Simulation summary

| formula | symmetry | case | theory | result | expt. |
|---|---|---|---|---|---|
| LiAuGe2Cl6 | P1, no. 1 | - | r²SCAN | density 3.32 g/cm3; energy above the convex hull of competing phases 25 meV atom⁻¹; crystal binding energy relative to isolated atoms 3.13 eV per atom | - |
| YTh2H6 | I4/mmm | spin-orbit: if heavy | the Boltzmann equation for a metal (on r2SCAN's electron-phonon coupling, with PBEsol's spin-orbit correction) | phonon contribution to the electrical resistivity at 300 K 11.81 μΩ·cm; electrical resistivity due to phonon scattering at 300 K in the direction of highest conductivity (r²SCAN plus any spin-orbit coupling correction) 11.40 μΩ·cm; maximum-to-minimum directional resistivity ratio from r2SCAN with any spin-orbit coupling correction 1.06; electron λ_mfp (300 K, r2SCAN, any SOC correction applied) 21.5 nm; Drude relaxation time at 300 K (r2SCAN, with any spin-orbit correction) 36.8 fs; electrical resistivity of a square nanowire 8 nm wide at 300 K (r2SCAN, with any SOC correction) 23.1 μΩ·cm | - |
| LiMg2SbP | Cmcm | wavelength: 1064, thickness: 10 | r2SCAN, from the optical spectrum | plasma frequency of the Drude term 4.12 eV | - |
| TiNbRu2 | Fm-3m, no. 225 | (331) facet | r²SCAN | γ_surf 2.41 J m⁻² | - |
| TiP2O7 (titanium diphosphate) | Pc, no. 7 | - | r2SCAN+rVV10 | density 2.80 g/cm3; energy above the convex hull of competing phases 116 meV atom⁻¹; crystal binding energy relative to isolated atoms 5.80 eV per atom | TiP2O7 (cubic, Pa-3): density 3.106 g/cm³ (x-ray data) |
| Cu4MgTa3O12 | R3, no. 146 | - | r2SCAN+U | bulk modulus K 192 GPa | - |
| ZnAl2GeN4 | Pmn21, no. 31 | temperature: 300, grain: 20, mass of: Al, mass: 69.7 | Boltzmann equation in r2SCAN, with Al's mass set to 69.7 | mean phonon thermal conductivity κ_ph for 20 nm grains at 300 K from the Boltzmann transport equation with r2SCAN force constants and an altered mass for one atomic species 10.17 W/mK | - |
| SrBe4ZrO7 | P63mc, no. 186 | (10-10) facet | r²SCAN | γ_surf 1.55 J m⁻² | - |